Computed values

| Formula | Symmetry | Functional | N 2p orbital occupancy per atom | Mean energy of the filled nitrogen 2p states measured from the valence band edge [eV] |
|---|---|---|---|---|
| C15H11N5O | P-1 | r²SCAN+rVV10 | 3.1 | -4.18 |